compound & case & method & remark & distance from Cr to P (the nearest P) [Å] & stretching force constant between Cr and P (the nearest P) [eV/Å²] & distance from Cr to P (the 2nd to 4th nearest P) [Å] & stretching force constant between Cr and P (the 2nd to 4th nearest P) [eV/Å²] \\
\hline
zinc-blende BP & Cr_B center, neutral defect with 3 unpaired electrons & DFT (r2SCAN) & rough, as its electronic state depends on the k-points & 2.19 & 15.4 & 2.21 & 13.8 \\